chlorine-doped rutile GeO2 (P42/mnm), 2.08% O-site substitution, 1.5×10²¹ cm⁻³, without spin-orbit coupling, periodic arrangement of neutral dopant atoms, undoped bulk r2SCAN cell dimensions
functional: DFT-r2SCAN
remark: not checked against measurements
calculated band gap of the undoped host: 2.453 eV

(100)-oriented Si0.5Ge0.5 with a bare surface (tilted dimers, p(2×2) superstructure), surface Ge atom (bonded to 2 Si and Ge, and to Hf of the adsorbate; 0.2 Å below the adsorbate-free surface's top heavy atom) beside intact adsorbed Hf(NMe2)4, adsorption density 0.82 nm⁻²
functional: r2SCAN ΔSCF on r2SCAN+rVV10 geometries
remark: its lab check passed, but had no case like this; one random arrangement of the alloy; a 3p hole stands in for the 3d one; a bond of the surface opens
core-level Ge 3d5/2 binding energy (from the vacuum level of the adsorbate-free surface, calibrated to one measured line): 33.36 eV
core-level Ge 3d5/2 binding-energy shift (relative to the substrate's own line): -0.56 eV
initial-state part of the Ge 3d5/2 shift (relative to the substrate's own line): -0.55 eV
final-state (screening) part of the Ge 3d5/2 shift (relative to the substrate's own line): -0.01 eV

hydroxylated monoclinic ZrO2(001), with 7.5 bridging OH per nm², after replacing 1.9 OH per nm² by Cl, reaction OH(surface) + HCl(g) → Cl(surface) + H2O(g), periodic surface cell, 1.07 nm² in area
functional: r2SCAN+rVV10
remark: not checked against measurements
mean reaction energy (from zero up to this coverage): 0.00 eV
mean reaction energy (from 0.9 per nm² up to this coverage): 0.00 eV

Si2H6* → SiH3SiH2* + H* on Mo(110) precovered with 7.1 F/nm², slab area 1.12 × 10⁻¹⁴ cm² per cell
functional: rev-vdW-DF2
remark: this method missed its lab check on clean surfaces' barriers; the layer rearranges into a higher form than its reference, and a lower one may exist
energy of the transition state relative to the gas-phase reactant: -3.39 eV

Ta(110) with 0.8 Br/nm² on the terrace, etch step *TaBr3 + *Br → TaBr4(g) (the Ta is an adatom, and takes Br from the terrace), periodic surface cell, 1.23 nm² in area
functional: RPBE//r2SCAN+rVV10
remark: not checked against measurements
reaction energy (to the adsorbed product in its lowest form found): 0.49 eV

reconstructed OH-terminated amorphous InGaZnO4 surface with 5.2 HF/nm² added, recoil ejection of ZnF from the surface, collective outward surface-normal recoil of 10.98 eV on ZnF with its co-shared ligands, 3 Zn-O, 1 Zn-F and 1 F-Zn substrate bonds, Zn 3.80 Å below the highest atom, 1.16 nm² cell, 0 K, one trajectory, ejecta = kicked atoms and ligands that came along, less those that separated
functional: r2SCAN molecular dynamics
remark: may be off, as the trajectory didn't conserve energy well; a learned potential made the glass
magnetic moment within the departing fragment's atomic spheres (at 10.3 fs): 0.00 μB
magnetic moment within the departing fragment's atomic spheres (at 22.3 fs): 0.00 μB
magnetic moment within the departing fragment's atomic spheres (at 34.3 fs): 0.00 μB
magnetic moment within the departing fragment's atomic spheres (at 48.05 fs): 0.00 μB
magnetic moment within the departing fragment's atomic spheres (at 64.29 fs): 0.00 μB
magnetic moment within the departing fragment's atomic spheres (at 80.79 fs): 0.00 μB

bare bixbyite In2O3(111), O atom (bonded to O and In of the surface) of adsorbed atomic O, coverage 0.56 per nm²
functional: r2SCAN ΔSCF on r2SCAN+rVV10 geometries
remark: a bond of the surface opens
core-level O 1s binding energy (from the vacuum level of the adsorbate-free surface, calibrated to one measured line): 535.68 eV
core-level O 1s binding-energy shift (relative to the substrate's own line): 0.74 eV
initial-state part of the O 1s shift (relative to the substrate's own line): 0.11 eV
final-state (screening) part of the O 1s shift (relative to the substrate's own line): 0.63 eV

hydrolysis of Si(OH)F2–OSi(OH)3 (a cluster mimicking SiO2) at the Si–O bond promoted by H3PO4(aq), explicit solvation by 3 further H2O, 1 mol dm⁻³ etchant, by an associative mechanism
functional: ωB97M-V/SMD//B3LYP-D4
remark: this method missed its lab check
electronic energy of the third intermediate relative to the separated reactants (adduct): -40.0 kJ/mol

clean rutile TiO2(110) surface, surface Ti atom (bonded to 5 O, and to N of the adsorbate; 0.9 Å below the adsorbate-free surface's top heavy atom) beside reacted Hf(NMe2)4 (split into C6H18HfN3 (on O and Ti) and C2H6N (on Ti)), adsorption density 0.87 nm⁻²
functional: r2SCAN+rVV10
remark: other products may be lower
shortest bond length Ti-O: 1.94 Å
longest bond length Ti-O: 2.40 Å
bond length Ti-N (to the adsorbate): 1.88 Å

amorphous Al2O3 on amorphous InGaZnO4, O atom (bonded to 1 H at 0.99 Å, 1 Ga at 1.91 Å and 1 Zn at 1.98 Å; bonded to the added H; 1.5 Å into the amorphous InGaZnO4 from the interface) at Fe on Ga's site with added H (charge +1; spin moment 5 μB; 1.6 Å into the amorphous InGaZnO4 from the interface) in a stack
functional: HSE06 ΔSCF
remark: atoms' shifts narrowly missed their lab check; one small model of the interface; the mean of any spin-split line
core-level O 1s binding-energy shift (relative to the mean line inside the amorphous InGaZnO4 without the defect): 1.80 eV

silicon (amorphous, hydrogenated, 10 at.% H, cell formula H12Si108), reaction Si-Si + HCl → Si-Cl + H-Si of one molecule with one Si-Si bond, one 2.29 Å bond taken as representative, with the attacked Si bonded to 1 H and 3 Si and the leaving Si bonded to 4 Si at angles of 103°, 113° and 123° to the bond
functional: r2SCAN on r2SCAN+rVV10 geometries
remark: barely checked against measurements; a learned potential made the glass; probably about 0.2 eV too low, to judge by coupled cluster on molecules; the attacked bond doesn't fully break
activation barrier (from the molecule's lowest state beside the bond): 0.19 eV

InP, carbon interstitial, defect charge +2, concentration 1e20 cm⁻³, carrier-phonon scattering not included
functional: r2SCAN + T-matrix and Boltzmann transport
remark: this method missed its lab check on dopants that give free carriers; the defect's scattering is probably a little low
mean phonon-defect scattering rate (0.5 THz): 0.47 ns⁻¹
mean phonon-defect scattering rate (1 THz): 56 ns⁻¹
mean phonon-defect scattering rate (1.5 THz): 92 ns⁻¹
mean phonon-defect scattering rate (2 THz): 66 ns⁻¹
mean phonon-defect scattering rate (3 THz): 76 ns⁻¹

amorphous multicomponent oxide with In, Ga and Zn cations in a mole ratio of 1:4:1, In atom (with a share of the trapped electrons; neighbours O at 2.19 and 2.22 Å; nearest metal Ga at 3.28 Å; 2.49 Å from the defect) at an O vacancy holding one H (charge -1; as H on metal; the missing O was bonded to 1 In and 2 Ga; nearest metals Ga at 1.8 Å, Ga at 2.0 Å, In at 2.5 Å, Zn at 3.3 Å and Ga at 3.4 Å)
functional: HSE06 on r2SCAN geometries
remark: such values missed their lab check, which had only other elements; a learned potential made the glass; it may ionize in a larger cell; metals trap two of the electrons, and in HSE06 such forms are almost never as stable as charge +1
quadrupole coupling C_Q of ¹¹⁵In: 333 MHz
field-gradient asymmetry η: 0.66

HfSiO4 (I41/amd), fluorine dopant on an oxygen site complexed with a phosphorus dopant on a silicon site, charge 0, atom: F with 2 Hf at 2.06 to 2.20 Å and 2 O at 2.38 to 2.46 Å, part of the defect
functional: HSE06 ΔSCF on r2SCAN geometries
remark: such values missed their lab check, which had only other elements
core-level F 1s binding-energy shift (relative to F on O's site at charge +1): -3.26 eV

rhombohedral LaAlO3 (R-3c), magnesium dopant on an aluminum site
functional: DFT-HSE06
remark: a lower state may be missing; a charge may not be stable; not checked against measurements
emission width at 300 K (electron capture at charge 0): 0.58 eV

amorphous Hf2Si2O5N2, reaction Si-N + HCl → Si-Cl + H-N of one molecule with one Si-N bond, at one 1.75 Å bond picked for a low transition state, with the attacked Si bonded to 2 O and 2 N, and the leaving N to 3 Si at angles of 110° and 120° to the bond
functional: r2SCAN+rVV10
remark: this method missed its lab check on reaction energies; a learned potential made the glass; other bonds change too; the search is unsure in glasses with a metal; the attacked bond doesn't fully break
reaction energy (from the free gas and the empty glass, negative if favourable): 0.44 eV

beryllium and silicon co-doped zinc blende GaN, 8.33 at.% Be and 8.33 at.% Si on the cation sublattice, σ = 0, single SQS configuration, Ga40Be4Si4N48
functional: r2SCAN+rVV10
effective coordination number of N: 3.9
mean bond length of N: 1.904 Å

bare (110) face of GaAs, N atom (bonded to 2 C and Sn; one of 2 alike) of intact adsorbed Sn(NMe2)4, adsorption density 0.74 nm⁻²
functional: HSE06 ΔSCF on r2SCAN+rVV10 geometries
remark: not checked against measurements; partly dissociated, with a bond stretched by over 18%
core-level N 1s binding-energy shift (relative to N bonded to 2 C and Sn in gaseous Sn(NMe2)4): -0.95 eV

amorphous multicomponent oxide with In, Ga and Zn cations in a mole ratio of 3:2:1, In atom (bonded to 5 O; 2.64 Å from the defect) at interstitial H (charge -1; as a hydroxyl; nearest metals In at 2.6 Å, Ga at 2.6 Å, In at 2.6 Å, In at 2.6 Å and Ga at 2.9 Å)
functional: DFT-r2SCAN
remark: not checked against measurements; a learned potential made the glass; it may ionize in a larger cell; metals trap two of the electrons, and in HSE06 such forms are almost never as stable as charge +1; without the cell's charged background, about 0.2 eV higher per unit of positive charge; with the core hole its sign may differ
initial-state In 1s binding-energy shift (relative to its element's mean in the defect-free film): -0.05 eV
initial-state In 1s binding-energy shift (relative to the same atom without the defect): 0.08 eV

β-Si3N4(0001) with 6.0 NH2 and 6.0 NH per nm², band of the antisymmetric N-H stretch of weakly hydrogen-bonded NH2 bonded to Hf and Si (2 modes per cell) at the reacting site after the step N-HfCl3* + N2H4 → N-HfCl2(NHNH2)* + HCl (earlier: HfCl4 binds at N-H and loses Cl as HCl), 1.5 nm² cell
functional: rev-vdW-DF2
remark: not checked against measurements; the product may have lower forms
infrared intensity (per cell, field normal to the surface): 13 km/mol

the transition state of the gas-phase protolysis Ta(CH3O)5 + HCl → Ta(CH3O)4Cl + CH3OH, singlet path
functional: ωB97X-D3(BJ)
Ta-O distance (breaking bond): 2.09 Å
Ta-O Mayer bond order (breaking bond): 0.62
H-Cl distance (breaking bond): 1.55 Å
H-Cl Mayer bond order (breaking bond): 0.58
Ta-Cl distance (forming bond): 3.87 Å
Ta-Cl Mayer bond order (forming bond): 0.09

As dangling bond (backed by two Ga and one As) with added OH near the interface of Al2O3 on As-terminated GaAs(001), 1.2 Å inside GaAs from interface 2, where its bottom As-terminated (001) surface meets Al2O3
functional: HISS
remark: one site in one model; a metastable level in HSE06; a lower structure may be missing; the passivant also bonds to other atoms; a nearby site is lower; a lower state of another sort isn't counted; the same calculation in HSE06 missed its lab check
transition level above valence band of GaAs (0/-1): 1.47 eV

monoclinic (P21/c) HfO2 with Ca on 6.25% of the cation sites and Nb on 12.5% of the cation sites, stress-free, one quasi-random Hf26Nb4Ca2O64 cell
functional: DFT-PBEsol
remark: not checked against measurements
shortest edge of the pseudocubic cell: 5.098 Å
middle edge of the pseudocubic cell: 5.179 Å
longest edge of the pseudocubic cell: 5.262 Å

As-doped γ-InSe (space group R3m), 3.12% As on the Se sublattice, 5.3×10²⁰ cm⁻³, bulk layered material, dopants in the neutral charge state, periodically repeated, on the site beside 3 In below the midplane of its layer (along z), pristine-host r2SCAN+rVV10 cell, 3m point symmetry, without SOC
functional: TASK on r2SCAN+rVV10 geometries
remark: the same calculation in HSE06 missed its lab check; another form is close in energy, and other methods may prefer it
rise of the absorption edge (undoped host with as many holes in rigid bands): 0.607 eV
optical effective mass (undoped host with as many holes in rigid bands): 0.579 m_e
unscreened plasma energy (undoped host with as many holes in rigid bands): 1.12 eV